{"compound": "LiCuInAlTe4", "space_group": "I-4, No. 82", "method": "WC", "remark": "doubtful: it includes the strain energy of another functional's geometry", "formation energy referenced to the I-4 phases of Cu2InAlTe4 and Li2InAlTe4 [meV atom⁻¹]": 9.243}